Formula	Space group	System	Theory	Remark	Result
NaH$_{3}$O$_{2}$	No. 61	2D sheet, layer count 1	HISS	-	ionization energy 7.48 eV
Cs$_{2}$ZrO$_{3}$	No. 63	neutral vacant zirconium site, vs. pure elements, 36 atoms/cell	vdW-DF2	doubtful: it includes the strain energy of another functional's geometry	formation energy 14.97 eV
Ga$_{2}$Te$_{5}$	No. 87	substitutional nickel impurity at the gallium site, on 1 of 8 sublattice sites	r²SCAN+rVV10	doubtful: it includes the strain energy of another functional's geometry	substitution energy 1.78 eV
Ca$_{5}$AuZn$_{4}$	No. 123	-	PET-OMat-S (machine-learned potential)	-	elastic constant C44 24.70 GPa; Poisson's ratio (Hill average) 0.244